DFT results

DFT-r2SCAN predicts that the oxygen–silicon complex (O(i)–Si(C)) in 4H-SiC (cubic-like C lattice site (k), N↑ − N↓ = 0 at charge +2 and 1 at charge +1 (moments in μB), local-minimum but not lowest-energy structure at charge +2) (remark: one charge is never the lowest (negative U); such values missed their lab check) has a reorganization energy in charge state +2, from the optimized geometry of charge state +1 of 1.15 eV, a S (q = +2, from the q = +1 geometry) of 28, an effective harmonic phonon energy of the q = +2 potential energy curve in the +2/+1 configuration coordinate diagram of 39 meV, a reorganization energy in charge state +1, from the optimized geometry of charge state +2 of 1.07 eV, a S (q = +1, from the q = +2 geometry) of 27 and an effective harmonic phonon energy of the q = +1 potential energy curve in the +2/+1 configuration coordinate diagram of 38 meV.

transition-state theory on rev-vdW-DF2 with r²SCAN+rVV10's prefactor gives an isolated Re adatom on the bare AlN(10-10) surface (remark: the same calculation in r2SCAN+rVV10 missed its lab check on barriers; assumes that the spin changes freely along the path; functionals disagree on its spin) an adatom hop rate per path along the easy diffusion direction at 25 °C of 100000 s⁻¹, an adatom hop rate per path along the easy diffusion direction at 100 °C of 3e+06 s⁻¹, an adatom hop rate per path along the easy diffusion direction at 250 °C of 1.4e+08 s⁻¹ and an adatom hop rate per path along the easy diffusion direction at 400 °C of 1.2e+09 s⁻¹.

LAK on r²SCAN geometries predicts that SiGe:Mn (F-43m, [Mn] = 1.5×10²¹ cm⁻³, 6.25% of the Ge sublattice) (ordered alloy, neutral dopants in a periodic supercell, undoped r2SCAN lattice parameters, without SOC) (remark: not checked against measurements; its carriers are neither clearly free nor bound) has a magnetic moment per dopant atom of 3 Bohr magnetons, a local magnetic moment of Mn of 3.56 Bohr magnetons and a magnetization on the sites adjacent to Mn of -0.37 Bohr magnetons.

r²SCAN with HSE06 band edges gives interstitial Mn in InAl7N8 (space group Cm) (an ordered alloy) (remark: a lower state may be missing; less sure for a partly filled d or f shell; the host's gap may be too narrow) a transition level ε(2+/0) measured from the VBM of 3.39 eV and a transition level ε(2+/0) measured down from the CBM of 1.14 eV.

HSE06 ΔSCF on r²SCAN+rVV10 geometries predicts that a C atom (in C2H3O2; bonded to 3 H and C) of reacted acetic acid (split into C2H3O2 (on Ta) and H (on O)) on amorphous Ta2O5 with 4.7 OH groups/nm² (adsorbate coverage of 0.79 per nm²) (remark: its lab check passed, but had no case like this; one small patch, and a learned potential made the glass; the surface is metastable, as it has a lower form; other products may be lower) has an E_B(C 1s) (adsorbate-free surface E_vac = 0, calibrated to one experimental line) of 289.58 eV.

DFT-PBEsol gives Mn_2 on H-terminated Si(100)-(2×1), one H per dimer atom (lowest-energy motif found, surface reactions not excluded) (remark: the same calculation in r2SCAN+rVV10 missed its lab check; an atom lies within the surface; the lowest form lies wholly beneath the top layer; it reacts with the surface, and a lower structure may well be missing) an E_b = [n E_adatom/slab − E_cluster/slab − (n − 1) E_slab]/n of 0.15 eV and a per-atom atomisation energy of the adsorbed cluster into gas-phase atoms, leaving the clean slab of 3.14 eV.

harmonic transition-state theory on optB88-vdW//rev-vdW-DF2 predicts that the decomposition of HCOOH* to COOH* + H* over Mo(110) in the presence of coadsorbed cyclopentadienyl (Cp) at 2.3 nm⁻² (1.75 nm² surface supercell) (remark: the same calculation in rev-vdW-DF2 missed its lab check on clean surfaces' barriers; the barrier may be too high, as the path starts above the reactants' lowest state) has a log10 of the forward rate coefficient in s⁻¹ at 200 °C of 10.1.

r²SCAN ΔSCF predicts that Hf on Si's site next to a vacancy of O in α-quartz SiO2 (space group P3221) (charge +2, atom: Hf with 6 O at 1.88 to 2.59 Å, part of the defect) (remark: such values missed their lab check, which had only other elements; the frozen core may make Hf's shifts 10 to 20% too large) has a final-state component of the Hf 4f CLS (vs. Hf_Si with q = 0) of -0.11 eV.

ωB97M-V/SMD//B3LYP-D4 with no outer waters and a literature proton hydration energy predicts that the solution-phase equilibrium [Fe(C10H12N2O8)(H2O)]⁻ ⇄ [Fe(C10H12N2O8)(OH)]²⁻ + H⁺ (solvent: water) (ligand, in any protonation state: ethylenediaminetetraacetate) (remark: this method missed its lab check; the method's mean absolute error on like measurements is 4.1 log units) has an acidity constant pK_a at 25 °C of 11.2 and a standard reaction Gibbs energy at 25 °C of 63.8 kJ/mol.

transition-state theory on HSE06-D3(BJ)//r²SCAN+rVV10 gives the ligand transfer F* + Si(CH3)4 → CH3* + SiF(CH3)3, which hands CH3 to a top Sc atom (originally bonded to 6 F) on hexacoordinate site on the (100) face of ScF3 (surface unit cell of 1.62 nm²) (remark: r2SCAN+rVV10 missed its lab check on barriers; the products lie above the transition state) a log10 k_ads→TS (s⁻¹) at 150 °C, adsorbed state as reactant of -11.3, a log10 k_ads→TS (s⁻¹) at 250 °C, adsorbed state as reactant of -6.8 and a log10 k_ads→TS (s⁻¹) at 350 °C, adsorbed state as reactant of -3.8.

DFT-PBEsol gives the band of the torsion of CH3 bonded to Si (mixed with the skeletal bend at OH bonded to two Al; skeletal bend at Al bonded to six O; 4 modes per cell) at the reacting site before the step O-SiMe3* + AlMe3 → O-AlMe2* + SiMe4 (earlier: SiMe3(NMe2) binds at O-H and loses NMe2 as HNMe2) on hydroxyl-covered (0001) face of alpha-Al2O3 with 15.3 bridged OH groups/nm² (1.4 nm² supercell) (remark: not checked against measurements; less sure, as it couples to atoms that were held; rough, from few k-points) a sum of the two in-plane components of the infrared intensity per cell of 27 km/mol.

DFT-r2SCAN gives a Zn atom (bonded to 5 O; to 4 O without the defect; 2.56 Å from the defect) at interstitial H (charge -1; as a hydroxyl; nearest metals Zn at 2.5 Å, Zn at 2.6 Å, In at 2.8 Å, Ga at 2.9 Å and Zn at 3.1 Å) in low-density amorphous InGaZnO4 (5.24 g/cm³) (remark: such values missed their lab check; a learned potential made the glass; the structure isn't a minimum in HSE06; metals trap two of the electrons, and in HSE06 such forms are almost never as stable as charge +1) a ⁶⁷Zn quadrupolar coupling constant C_Q of 17.9 MHz and an asymmetry η_Q of the quadrupole coupling tensor of 0.88.

rev-vdW-DF2 predicts that a substitutional chlorine pair on neighboring Se sites in opposite sublayers of substrate-free monolayer WSe2 (2H phase) (remark: not checked against measurements) has a binding energy of the complex for neutral pair from neutral constituents (positive = bound) of 0.76 eV.

DFT-r2SCAN predicts that the antimony–phosphorus complex (Sb(Ge)–P(Ge)) in Ge (at the measured lattice, charge 0, atom: Sb with 3 Ge at 2.62 to 2.63 Å, part of the defect) has a ground-state Bader charge of Sb of 0.05 e.

RPBE on r²SCAN geometries predicts that Ti on Hf's site in Hf (space group P63/mmc) (remark: not checked against measurements) has an E_sol(Ti) vs. bulk Ti of 0.14 eV.

HSE06 ΔSCF on r²SCAN+rVV10 geometries predicts that a surface O atom (bonded to 2 Sn, and to Al of the adsorbate; 0.7 Å below the adsorbate-free surface's top heavy atom) beside the adsorbed product of the step O-H* + AlMe3 → O-AlMe2* + CH4 on rutile SnO2(110) hydroxylated to 4.7 terminal OH and 4.7 bridging OH per nm² (adsorbate coverage of 0.78 per nm²) (remark: its lab check passed, but had no case like this; the product may have lower forms) has an E_B(O 1s) (adsorbate-free surface E_vac = 0, calibrated to one experimental line) of 536.21 eV and a binding energy offset of the oxygen 1s photoemission peak from the substrate's own peak of 0.18 eV.

DFT-r2SCAN predicts that the zinc–sulfur complex (Zn(Ga)–S(N)) in GaN (charge 0, Cs symmetry, local vibrational mode: the 2nd highest of 3, in a phonon gap) has a mode kinetic energy fraction on the defect S of 0.76, a mode KE fraction on one Ga (2.23 Å from defect S) of 0.14, a mode KE fraction on one Ga (2.24 Å from defect S) of 0.07 and a polar angle θ of the displacement relative to c (defect S) of 44 degrees.

r²SCAN + harmonic transition-state theory gives a single N atom inserted into amorphous Ti35Al15N50 (averaged over cells, tunneling neglected) (remark: not checked against measurements; an unconverged hop may be higher; exchange with the host's own atoms wasn't searched, and may be easier; for H in metallic glasses such barriers are mostly above the measured ones; a learned potential made the glass; may be off by several orders of magnitude) a diffusion coefficient at 25 °C as log₁₀(D/(m²/s)) of -63.4, a diffusion coefficient at 100 °C as log₁₀(D/(m²/s)) of -52.0 and a diffusion coefficient at 400 °C as log₁₀(D/(m²/s)) of -31.8.

DFT-HSE06 predicts that a substitutional nitrogen impurity at the oxygen site (N(O)) in m-ZrO2 (O site type: 3 × Zr at mean 2.09 Å, spin polarization 0 μB at q = +1 and 1 μB at q = 0) (remark: one charge is never the lowest (negative U); a lower electronic state was found; such values missed their lab check) has a reorganization energy in charge state +1, from the optimized geometry of charge state 0 of 2.43 eV.

r²SCAN ΔSCF on r²SCAN+rVV10 geometries predicts that a C atom (in C6O5W; bonded to O and W; C-O 1.18 Å, C-W 1.99 Å; one of 3 alike) of reacted W(CO)6 (split into C6O5W (on Si and Ti) and O (on Si and Ti)) on clean C54-TiSi2(001) (adsorbate coverage of 0.64 per nm²) (remark: its lab check passed, but had no case like this; the thin slab distorts; the surface is metastable, as it has a lower form; other products may be lower) has a C 1s BE (vs. E_F, one-point calibration to experiment) of 286.00 eV.

rev-vdW-DF2 predicts that SiH3SiH2SiH2* on Si-terminated NbSi2(10-12) precovered with 13.7 Si*/nm² (1.53 nm² surface supercell) (remark: the layer has a lower arrangement that the search missed) has a Bader net charge Q_ads of 0.06 e, a change in surface work function after adsorption of -0.18 eV and a highest unscaled harmonic adsorbate frequency ω_max of 2152 cm-1.

PBEsol at r²SCAN's lattice predicts that a hydrogen interstitial (H(i)) in hexagonal La2O3 (charge -1, D3d symmetry, local vibrational mode: the 2nd highest of 3) has a vibrational wavenumber in the harmonic approximation using a cell with 70 sites and a single k point of 714 cm-1.

PBE0-D3(BJ) on r²SCAN+rVV10 geometries gives one Kr atom in MgSiO3 glass (at one cell's bottleneck, in a ring of 3 Mg, 3 Si and 6 O atoms, centred 1.19 Å from the nearest atom of the undisturbed glass, closest contact Kr to Mg 2.59 Å) (remark: not checked against measurements; a learned potential made the glass; bonds of the glass change; a lower path may be missing) a permeation activation energy E_P (maximum along the most favorable pathway through the glass, measured from the free gas) of 4.11 eV and a diffusion activation energy E_D (maximum along the most favourable pathway through the glass, measured from the most stable site) of 3.80 eV.

rev-vdW-DF2 predicts that Al(N(CH3)2)2(EtCp) adsorbed on Al-terminated NiAl(100) (remark: an adsorbate's ring lies on the surface, and has nearly left its metal; some starts fell apart, so it may be short-lived) has a ΔZPVE on adsorption of 0 eV, a Bader net charge Q_ads of -2.96 e, a Δφ on adsorption at 1.49 nm² per adsorbate of -0.62 eV and a highest unscaled harmonic adsorbate frequency ω_max of 3039 cm-1.

DFT-r2SCAN gives a Zn atom (bonded to 4 O; 3.18 Å from the defect) at interstitial H (charge +1; as a hydroxyl; nearest metals Zn at 2.3 Å, In at 2.5 Å, In at 2.5 Å, In at 2.7 Å and In at 2.8 Å) in amorphous In-Zn oxide (In:Zn = 1:3) (remark: not checked against measurements; a learned potential made the glass; without the cell's charged background, about 0.2 eV higher per unit of positive charge; with the core hole its sign may differ) an initial-state Zn 1s core-level binding energy shift relative to the Zn average in the defect-free film of -0.13 eV and an initial-state ΔBE(Zn 1s) vs. the same atom without the defect of 0.08 eV.

RPBE//rev-vdW-DF2 gives the reaction Rh(EtCp)(cod)* + O* → Rh(cyclo[C(CHCH3)CHCHCHCH])(cod)* + OH* on Rh(211) (cod: 1,5-cyclooctadiene) (remark: this method puts whole depositions too far uphill; an adsorbate's ring lies on the surface, and has nearly left its metal; a bond is so stretched that an adsorbate may be little more than its pieces) a reaction energy with each species adsorbed separately of -1.32 eV.

DFT-r2SCAN predicts that Te-doped GaSb (F-43m, 5.5×10²⁰ cm⁻³, 3.12% of Sb sites substituted) (periodic doping, neutral charge state, lattice vectors held at pristine r2SCAN+rVV10 values, SOC off) (remark: the same calculation in HSE06 missed its lab check) has a calculated band gap change of the undoped host at the same electron concentration in a jellium background of 0.000 eV.

DFT-r2SCAN gives the 10 non-hydroxyl O atoms (those within 4 Å of the defect) at interstitial H (charge -1; as a hydroxyl; nearest metals Zn at 2.5 Å, Ga at 2.5 Å, Zn at 2.5 Å, Ga at 2.6 Å and Ga at 3.0 Å) in amorphous gallium zinc oxide with an atomic Ga:Zn ratio of 1:1 (remark: not checked against measurements; a learned potential made the glass; metals trap two of the electrons; includes a lasting rearrangement of the glass; without the cell's charged background, about 0.2 eV higher per unit of positive charge) a mean O 1s ΔBE (initial state, same atoms, defective minus defect-free) of 0.00 eV.

DD-RSH-CAM gives a substitutional molybdenum impurity at the hafnium site (Mo(Hf)) in CdI2-type HfS2 (remark: a charge may not be stable) a most positive thermodynamically stable charge state of 2 e.

ωB97X-D3(BJ) predicts that the gas-phase reaction CoCp(CO)2 + Si(OCH3)(OSiH3)3 → Co(CH3O)(CO)2 + Si(OSiH3)3(cyclo[CHCHCHCHCH]) (second reactant: a molecular model of a methoxy group; surface modeled: silica) has an entropy change at 298 K and 1 bar from the separated reactants to the singlet activated complex of step 2 of 2 of -242.4 J/(mol K) and a ZPE contribution to ΔH‡ referenced to infinitely separated reactants (singlet channel, step 2 of 2) of 1.3 kJ/mol.

HSE06 ΔSCF on r²SCAN+rVV10 geometries predicts that a surface Hf atom (bonded to 6 O, and to O of the adsorbate; 1.7 Å below the adsorbate-free surface's top heavy atom; one of 3 alike) beside intact adsorbed dicobalt hexacarbonyl tert-butylacetylene on hydroxylated monoclinic HfO2(-111), with 2.3 terminal OH and 2.3 bridging OH per nm² (coverage 0.76 per nm²) (remark: its lab check passed, but had no case like this; its calibration, in a metal, may not carry over; less sure, as electrons probably drifted into a level that the hole pulls down; less sure for a transition metal in a compound) has an E_B(Hf 4f7/2) (adsorbate-free surface E_vac = 0, calibrated to one experimental line) of 21.64 eV.

RPBE//rev-vdW-DF2 gives HCOOH* → COOH* + H* on Ru(10-15) with 1.2 2,3-dimethylbutadiene molecules per nm² preadsorbed (1.69 nm² cell, dmbd: 2,3-dimethylbutadiene) (remark: not checked against measurements; an adsorbed state may be short-lived) a reaction energy with each species adsorbed separately of -0.69 eV.